DFT results

At the TASK level, IrAsTe (space group Pca21) shows a CBM effective mass of 0.91 m₀.

At the mBJ level, orthorhombic ZnGeN2 shows a CBM effective mass of 0.25 m₀.